Computed values

Calculations on tetragonal Sr2MgWO6 with PET-MAD-S 1.6 (machine-learned potential) yield a volume of 12.4 Å^3/atom.